BiRh4P3S4 [R3, No. 146] was studied in SCAN+rVV10 (remark: doubtful: it includes the strain energy of another functional's geometry), where its energy of mixing from RhBiS and RhPS in the P213 structure equals 93.06 meV/atom.
BiRh2PS2 [P2_1, No. 4] was studied in LDA (remark: doubtful: it includes the strain energy of another functional's geometry), where its energy of mixing from RhBiS and RhPS in the P213 structure equals 104.4 meV/atom.